[r2SCAN with HSE06 band edges] Al2 Cu2 S3 Te1 in C2, vanadium substitutional on Cu, at the allowed chemical potentials that minimize its formation energy: formation energy at the VBM for charge state +2 = -0.11 eV, formation energy at the VBM for charge state +1 = 0.11 eV, formation energy at the VBM for charge state 0 = 1.79 eV, formation energy at the VBM for charge state -1 = 3.94 eV, formation energy at the VBM for charge state -2 = 6.71 eV
[r2SCAN+rVV10 with HSE06 band edges] Al1 Ba2 Sb1 Se5 in Cmc2_1, Se vacancy (VSe), 4a site at x = 0, y = 0.29, z = 0.01, growth conditions giving the lowest defect formation energy (remark: further charges may be stable): formation energy at the VBM for charge state +2 = -0.21 eV, formation energy at the VBM for charge state +1 = 0.88 eV, formation energy at the VBM for charge state 0 = 1.81 eV
[r2SCAN+rVV10 with HSE06 band edges] Ag1 Al1 Mg2 Te4 in I-42m, H interstitial (H(i)), at the allowed chemical potentials that minimize its formation energy: formation energy at the VBM for charge state +1 = 0.75 eV, formation energy at the VBM for charge state -1 = 3.03 eV
[r2SCAN+rVV10 with HSE06 band edges] Ga4SbAs3 in P-43m, C on Sb's site, in the growth that favours it most: formation energy at the VBM for charge state 0 = 1.65 eV, formation energy at the VBM for charge state -1 = 1.68 eV
[r2SCAN with HSE06 band edges] BaY4Si5O17 in P21/m, Tb on Y's site, site 4f at 0.3 0.04 0.62, in the growth that favours it most: formation energy at the VBM for charge state 0 = 0.05 eV
[r2SCAN with HSE06 band edges] Ag1 In1 O8 W2 in P2/c, Sn substitutional on In (SnIn), at the allowed chemical potentials that minimize its formation energy (remark: further charges may be stable): formation energy at the VBM for charge state +1 = -0.97 eV
[r2SCAN+rVV10 with HSE06 band edges] Bi2 Ca2 Se5 in P-3m1, Bi vacancy (VBi), at the allowed chemical potentials that minimize its formation energy (remark: further charges may be stable): formation energy at the VBM for charge state +1 = 1.22 eV, formation energy at the VBM for charge state 0 = 2.25 eV, formation energy at the VBM for charge state -1 = 2.77 eV, formation energy at the VBM for charge state -3 = 3.38 eV
[r2SCAN+rVV10 with HSE06 band edges] Cu2 Ga2 S1 Te3 in C2, F substitutional on S (FS), at the allowed chemical potentials that minimize its formation energy: formation energy at the VBM for charge state +1 = 1.29 eV, formation energy at the VBM for charge state 0 = 2.50 eV, formation energy at the VBM for charge state -1 = 2.62 eV
[r2SCAN with HSE06 band edges] As2 Ca1 Zn2 in P-3m1, Ca vacancy (VCa), at the allowed chemical potentials that minimize its formation energy: formation energy at the VBM for charge state 0 = 0.99 eV, formation energy at the VBM for charge state -1 = 1.01 eV, formation energy at the VBM for charge state -2 = 1.07 eV
[r2SCAN+rVV10 with HSE06 band edges] AgBiP2S6 in P-1, P vacancy, site 2i at 0.06 0.39 0.93, in the growth that favours it most (remark: further charges may be stable): formation energy at the VBM for charge state +1 = 0.29 eV, formation energy at the VBM for charge state 0 = 1.74 eV, formation energy at the VBM for charge state -1 = 2.34 eV, formation energy at the VBM for charge state -2 = 4.97 eV, formation energy at the VBM for charge state -3 = 5.83 eV
[r2SCAN with HSE06 band edges] B6 P1 in R-3m, B vacancy (VB), Wyckoff site 18h, x = 0.1, y = 0.9, z = 0.38, growth conditions giving the lowest defect formation energy: formation energy at the VBM for charge state +2 = 3.59 eV, formation energy at the VBM for charge state +1 = 3.63 eV, formation energy at the VBM for charge state 0 = 4.74 eV, formation energy at the VBM for charge state -1 = 6.64 eV, formation energy at the VBM for charge state -2 = 9.66 eV
[r2SCAN+rVV10 with HSE06 band edges] Br2 La1 S2 Sb1 in P2_1/c, Te substitutional on Sb (TeSb), Wyck. 4e, frac. coords 0.23 0.05 0.96, defect's lowest-energy growth limit: formation energy at the VBM for charge state +1 = -0.44 eV, formation energy at the VBM for charge state 0 = 1.09 eV, formation energy at the VBM for charge state -1 = 2.84 eV
[r2SCAN with HSE06 band edges] benitoite-type BaSnSi3O9, K substitutional on Ba (KBa), at the allowed chemical potentials that minimize its formation energy (remark: further charges may be stable): formation energy at the VBM for charge state 0 = 1.79 eV, formation energy at the VBM for charge state -1 = 3.17 eV
[r2SCAN with HSE06 band edges] type-II clathrate Ge in Fd-3m, interstitial Ge, in the growth that favours it most (remark: further charges may be stable): formation energy at the VBM for charge state +2 = 0.43 eV, formation energy at the VBM for charge state +1 = 1.69 eV, formation energy at the VBM for charge state 0 = 2.59 eV
[r2SCAN+rVV10 with HSE06 band edges] CdAs2 in I4122, Te on As's site, in the growth that favours it most (remark: further charges may be stable): formation energy at the VBM for charge state +1 = 0.22 eV, formation energy at the VBM for charge state 0 = 1.14 eV
[r2SCAN with HSE06 band edges] Mg2 O8 Ti3 in P6_3mc, Mg vacancy (VMg), Wyckoff position 2b at (1/3, 2/3, 0), growth conditions that minimize the defect formation energy: formation energy at the VBM for charge state +4 = -1.70 eV, formation energy at the VBM for charge state +3 = -0.82 eV, formation energy at the VBM for charge state +2 = 0.49 eV, formation energy at the VBM for charge state +1 = 2.50 eV, formation energy at the VBM for charge state -2 = 6.38 eV
[r2SCAN with HSE06 band edges] La2 O5 Zn2 in Pnma, Li substitutional on Zn (LiZn), 4a site at x = 0, y = 0, z = 0, growth conditions giving the lowest defect formation energy (remark: further charges may be stable): formation energy at the VBM for charge state +1 = 0.82 eV, formation energy at the VBM for charge state -1 = 0.56 eV
[r2SCAN with HSE06 band edges] Al2 S4 Zn1 in Fd-3m, S vacancy (VS), at the allowed chemical potentials that minimize its formation energy (remark: further charges may be stable): formation energy at the VBM for charge state +2 = -2.43 eV, formation energy at the VBM for charge state +1 = -0.09 eV, formation energy at the VBM for charge state 0 = 1.88 eV
[r2SCAN with HSE06 band edges] Ga1 Lu5 S9 in P-1, Ga-on-Lu antisite defect (GaLu), Wyckoff 2i, x = 0.04, y = 0.19, z = 0.46, growth conditions giving the defect its lowest formation energy (remark: further charges may be stable): formation energy at the VBM for charge state +2 = -0.55 eV, formation energy at the VBM for charge state 0 = 0.99 eV, formation energy at the VBM for charge state -1 = 3.56 eV, formation energy at the VBM for charge state -2 = 6.29 eV
[r2SCAN with HSE06 band edges] Cu2WO4 in P-1, N on O's site, site 2i at 0.13 0.66 0.6, in the growth that favours it most (remark: further charges may be stable): formation energy at the VBM for charge state 0 = 2.99 eV, formation energy at the VBM for charge state -1 = 3.52 eV
[r2SCAN+rVV10 with HSE06 band edges] ZnC6H2O4N2·2H2O in P-1, Zn vacancy, in equilibrium with the phases into which the crystal would decompose (remark: further charges may be stable): formation energy at the VBM for charge state +2 = 1.29 eV, formation energy at the VBM for charge state -1 = 8.19 eV, formation energy at the VBM for charge state -2 = 9.29 eV
[r2SCAN with HSE06 band edges] Ca1 O5 Sr4 in I4/m, Sr vacancy (VSr), at the allowed chemical potentials that minimize its formation energy: formation energy at the VBM for charge state +2 = 3.19 eV, formation energy at the VBM for charge state -1 = 4.04 eV, formation energy at the VBM for charge state -2 = 5.33 eV
[r2SCAN+rVV10 with HSE06 band edges] Mg1 Se1 Te1 Zn1 in R3m, Mg vacancy (VMg), at the allowed chemical potentials that minimize its formation energy (remark: further charges may be stable): formation energy at the VBM for charge state +2 = 2.38 eV, formation energy at the VBM for charge state -1 = 2.42 eV, formation energy at the VBM for charge state -2 = 3.34 eV
[r2SCAN with HSE06 band edges] Al1 La3 Mg1 S7 in P6_3, Li substitutional on Mg (LiMg), at the allowed chemical potentials that minimize its formation energy (remark: further charges may be stable): formation energy at the VBM for charge state +1 = 0.91 eV, formation energy at the VBM for charge state 0 = 0.88 eV, formation energy at the VBM for charge state -1 = 1.25 eV